DFT results

| formula | space group | case | method | remark | result |
|---|---|---|---|---|---|
| Ga4In2P3Sb3 | P3m1 | - | HSE06 | - | computed bandgap energy 0.27 eV |
| Al3InAs2Sb2 | R3m | -1.5% biaxial strain parallel to (0001) | PBEsol | without LO-TO splitting | maximum zone-center phonon frequency (no LO-TO splitting) 365 cm⁻¹ |
| ZrHfPb2O6 | P1 | at 6 GPa | PET-OMat-S (machine-learned potential) | - | atomic volume 13.9 Å³/atom |
| SnIr2GeSe8 | P-1 | - | LDA | doubtful: it includes the strain energy of another functional's geometry | formation energy from the elements -0.29 eV per atom |
| AlCuMo | Fmmm | - | LDA | - | computed bandgap energy 0.00 eV |
| SnGeO4 | Cmmm | - | SevenNet-0 (machine-learned potential) | - | lowest Γ-point phonon frequency excluding acoustic modes (imaginary reported as negative) 133.0 cm⁻¹ |
| CsS | Immm | - | HSE06 | - | computed bandgap energy 2.74 eV |
| PtHf2S6 | P-3m1 | ε_[11-20] = +2%, uniaxial | HSE06+D3 | - | cell parameter a 3.587 angstrom; cell length c 17.22 angstrom; ρ_calc 6.365 g/cm^3; mean nearest-neighbour distance 2.473 angstrom; minimum first-shell coordination distance d_min of S 2.379 angstrom; d_max from S to its first coordination shell 2.537 angstrom |
| SnSi9 | I-4 | - | MS1 | - | hole effective mass (harmonic mean over directions) 0.255 m₀ |
| SnInSb | P3m1 | ε_[0001] = +0.75%, uniaxial | HSEsol+SOC | - | computed bandgap energy 0.00 eV |
| Au3Ca2 | P-3m1 | - | PBEsol | - | c33 91.13 GPa; c44 8.33 GPa; orientationally averaged unscreened plasma frequency 4.274 eV; unscreened plasma energy in the basal plane 4.137 eV; c-axis unscreened plasma energy 4.534 eV; ρ × λ (directional average) 19.18 10⁻¹⁶ Ω m² |
| La2Zn3Ge | Pmm2 | - | LDA | - | electronic DOS in a window of about ±0.2 eV centered on the Fermi energy 0.965 states/eV per atom |
| CuCoRu2 | R-3m | - | r2SCAN+rVV10 | doubtful | magnetic moment per atom 0.55 μB per atom |
| Ti4Si2CN | P-3m1 | - | optB86b-vdW | - | electronic DOS in a window of about ±0.2 eV centered on the Fermi energy 0.413 states/eV per atom |
| AuPd2V | P4/mmm | - | LDA | - | bulk elastic modulus 217 GPa |
| Ga2Ti6N | I4/mmm | - | HSE06 | - | computed bandgap energy 0.00 eV |
| Y4S2TeSeH4 | C2/m | - | PBEsol | - | electron effective mass m* 0.26 m₀ |
| Bi3YSe4F4 | P3m1 | - | HSE06+D3(BJ) | - | isotropic aggregate V_S 1.751 km s⁻¹; θ_D from the mean sound velocity 212.1 K |
| TiCu4 | I4/m | - | r²SCAN | - | atomic volume 12.3 Å³/atom |
| FeBe3 | P4/mmm | - | PBEsol+DMFT | not the ground state | largest screened d-shell local moment in the paramagnetic phase 0.787 Bohr magnetons; maximum equal-time d-shell moment 1.674 Bohr magnetons; mass enhancement factor 2.353 |
| Sn3Te | P4/mmm | - | r2SCAN+rVV10 | - | atomic volume 29.5 Å³/atom |
| Sn4SSe2Te | Cmmm | - | PBEsol | - | lowest Γ-point phonon frequency excluding acoustic modes (imaginary reported as negative) 28.22 cm⁻¹ |
| CuRuP | F-43m | with the lattice vectors of RuPdP | SOGGA | - | computed bandgap energy 0.00 eV |
| Ti2SnS2Se4 | C2 | - | HSE06+D3(BJ) | - | atomic volume 21.3 Å³/atom |